Calculated properties

* wurtzite Al0.75Sc0.25N with Ga on 8.33% of the cation sites, (0001) film at -3% biaxial strain, one quasi-random Al32Sc12Ga4N48 cell, lowest unconstrained path found for polarization reversal in 48 formula units: LDA (remark: not checked against measurements) switching barrier 88.3 meV per formula unit
* polar orthorhombic (Pca21) ZrO2 with Ti on 6.25% of the cation sites, (111) film at -2% biaxial strain, one quasi-random Zr30Ti2O64 cell, uniform polarization reversal with oxygen crossing the cation planes, through Pbcm: LDA (remark: not checked against measurements) switching barrier 99.0 meV per formula unit, energy of the reversed state relative to the start, with the dopants left in place -3.2 meV per formula unit, spontaneous polarization (half the charge switched along c) 64.3 μC/cm²